Computed values

amorphous InGaZnO4 (cooled at 270 K/ps), O atom (bonded to 2 In and 2 Ga; 3.09 Å from the defect) at interstitial H (charge +1; as a hydroxyl; nearest metals Zn at 2.3 Å, In at 2.6 Å, Ga at 2.6 Å, Zn at 2.7 Å and In at 3.0 Å)
functional: r2SCAN
remark: not checked against measurements; a learned potential made the glass; without the cell's charged background, about 0.2 eV higher per unit of positive charge; with the core hole its sign may differ
initial-state O 1s binding-energy shift (relative to its element's mean in the defect-free film): 0.42 eV
initial-state O 1s binding-energy shift (relative to the same atom without the defect): -0.14 eV

C₂H₄/Co(0001), clean surface, molecular adsorption, coverage 1.19 nm⁻²
functional: r²SCAN+rVV10
shortest bond from adsorbate C to surface Co: 2.06 Å
largest change in C-C bond length on adsorption: 0.135 Å
largest change in C-H bond length on adsorption: 0.033 Å

aqueous Si-N bond scission in SiF₃-NH₂ (a cluster representing silicon nitride) by HF in the presence of H₃O⁺, reactants plus 3 explicit H2O, preformed etchant complex conc. 1 M, associative mechanism
functional: DLPNO-CCSD(T)/CBS//B3LYP-D4 plus ωB97M-V/SMD solvation
remark: this method missed its lab check; ωB97M-V's Si-N barriers are far below those from measured etch rates
Gibbs energy barrier at 25 °C (largest rise from the reactants or any minimum reached first): 72.6 kJ/mol
log10 of the Eyring rate per bond in s⁻¹ (25 °C, 1 mol/L of preassociated etchant): 0.1

columbium (Im-3m, No. 229), suspended 0.79 nm diameter [100]-oriented nanowire, resolved by projection on spheres around the atoms, axial current, 300 K, 9 atoms in the 1D unit cell
functional: r2SCAN
remark: magnetic here, unlike the bulk, perhaps spuriously; functionals differ widely on its moments; another spin state competes; the k-mesh may miscount a channel
share of the ballistic conductance (on the undercoordinated atoms): 95.0 %

PtBaSi (P2₁3, No. 198), after r2SCAN structural relaxation
functional: r²SCAN + SOC
mean Fermi velocity: 4.91 ×10⁵ m/s

periclase (magnesium monoxide), Cu substituting for Mg
functional: r²SCAN with HSE06 band edges
remark: this method missed its lab check
lowest stable charge: -1 e

Cu(111) slab with a NH₂ adsorbate layer, surface cell area 0.9 nm²
functional: r²SCAN+rVV10//rev-vdW-DF2
mean formation energy per adsorbate (1.1 per nm², against NH3(g) and H2(g)): -0.10 eV
mean formation energy per adsorbate (4.4 per nm², against NH3(g) and H2(g)): -0.12 eV
mean formation energy per adsorbate (6.7 per nm², against NH3(g) and H2(g)): -0.09 eV
mean formation energy per adsorbate (8.9 per nm², against NH3(g) and H2(g)): -0.12 eV
mean formation energy per adsorbate (11.1 per nm², against NH3(g) and H2(g)): 0.21 eV
mean formation energy per adsorbate (13.3 per nm², against NH3(g) and H2(g)): 0.40 eV

bare rutile TiO2(110), ordered monolayer of the thiol C18H38S (R-SH → RS* + H*, R = octadecyl, H* on a surface anion), 3.49 molecules/nm², 2 per cell
functional: optB88-vdW on rev-vdW-DF2 geometries
remark: this kind of calculation missed its lab check; sensitive to the slab's thickness; such changes were mostly too negative; protons moved, so the layer isn't quite the equation's product
change in work function on coating (the step in the vacuum level, with no band bending): -1.15 eV

the reaction Ir(EtCp)(cod)(g) + 81/2 N2O(g) → Ir(s) + 15 CO2(g) + 81/2 N2(g) + 21/2 H2O(g), cod: 1,5-cyclooctadiene
functional: ωB97M(2) with measured sublimation enthalpies
remark: the same calculation in ωB97M-V missed its lab check
reaction enthalpy at 298 K: -122.49 eV

iridium(IV) oxide (P4₂/mnm, No. 136), vacancy-mediated W diffusion, at an Ir lattice site with a paired Ir vacancy, rich limits bounded by the pure elements or by spontaneously forming vacancies, no competing compounds included
functional: r2SCAN
remark: this method missed its lab check; a lower path may be missing; diffusion in real samples may be far faster
activation energy of diffusion with equilibrium vacancies (Ir-rich): 7.53 eV
activation energy of diffusion with equilibrium vacancies (O-rich): 4.68 eV

amorphous InZnO_x (In/Zn = 1/1), Zn atom (bonded to 4 O; 3.99 Å from the defect) at interstitial H (charge -1; as a hydroxyl; nearest metals Zn at 2.4 Å, Zn at 2.6 Å, Zn at 2.7 Å, Zn at 2.7 Å and Zn at 2.9 Å)
functional: r2SCAN
remark: such values missed their lab check; a learned potential made the glass; it may ionize in a larger cell; metals trap two of the electrons, and in HSE06 such forms are almost never as stable as charge +1; includes a lasting rearrangement of the glass
quadrupole coupling C_Q of ⁶⁷Zn: 14.5 MHz
field-gradient asymmetry η: 0.83

transition state of the gas-phase ligand exchange Ir(acac)(cod) + SiH2Cl2 → Ir(cod)Cl + SiH2ClOC(CH3)(CHC(CH3)(O)), singlet path; acac: acetylacetonate, cod: 1,5-cyclooctadiene
functional: ωB97X-D3(BJ)
magnitude of the imaginary frequency: 112 cm-1
total Hirshfeld charge on the first reactant's atoms: 0.22 e

SiCl₄ on F-passivated α-Al₂O₃(0001) with 5.1 terminal and 5.1 bridging F per nm², molecular adsorption, coverage 0.73 nm⁻²
functional: HSE06-D3//r²SCAN+rVV10
remark: not checked against measurements
adsorption energy (negative if bound): -0.42 eV

alpha-quartz SiO2 (P3221), interstitial Pt, net spin 1 μB at charge -1 and 0 μB at charge -2, in a metastable form at charge -2
functional: HSE06 + one-dimensional multiphonon theory
remark: one charge is never the lowest (negative U); the repulsion is overstated; such values missed their lab check badly, and real capture can be far faster
direct multiphonon capture cross-section at 300 K (electron capture at charge -1): 2.5e-18 cm²
direct multiphonon capture cross-section at 150 K (electron capture at charge -1): 1.3e-19 cm²
direct multiphonon capture cross-section at 450 K (electron capture at charge -1): 9.2e-18 cm²
direct multiphonon capture coefficient at 300 K (electron capture at charge -1): 4.2e-11 cm³/s
activation energy of the capture cross-section near 300 K (electron capture at charge -1): 0.09 eV

monoclinic hafnium(IV) oxide (P2₁/c, No. 14), Mg substituting for Hf, in the q = 0 charge state
functional: r2SCAN
remark: such values missed their lab check
initial-state O 1s binding-energy shift from the perfect crystal (one atom 3.5 Å from the defect's centre): -0.09 eV
initial-state O 1s binding-energy shift from the perfect crystal (one atom 3.6 Å from the defect's centre): 0.06 eV
initial-state O 1s binding-energy shift from the perfect crystal (one atom 4.5 Å from the defect's centre): 0.21 eV

In₂O₃ in the amorphous state, In atom (bonded to 6 O; 3.76 Å from the defect) at interstitial H (charge -1; as H on metal; nearest metals In at 1.8 Å, In at 1.9 Å, In at 2.8 Å, In at 2.9 Å and In at 3.5 Å)
functional: r2SCAN
remark: such values missed their lab check, which had only other elements; a learned potential made the glass; usually not the lowest form at this charge
quadrupole coupling C_Q of ¹¹⁵In: 198 MHz
field-gradient asymmetry η: 0.36